1. tetragonal Sr2AlNbO6 (#123): GGA-PBE (remark: doubtful) hole effective mass mh* harmonically averaged over directions 1.247 m_0
2. tetragonal TiWSe5 (#107), in the HfWSe5 lattice: GGA-PBE ⟨dNN⟩ 2.441 Å, ⟨d⟩ from the Ti site to its 5 NNs 2.514 Å
3. trigonal WSTe (#164): GGA-PBE theoretical band gap 0.2 eV
4. cubic Si3As4 (#227): r²SCAN mass density 4.596 g cm⁻³, ⟨dNN⟩ 2.434 Å, unit-cell parameter a 10.35 Å, ⟨d⟩ from the As site to its 4 NNs 2.474 Å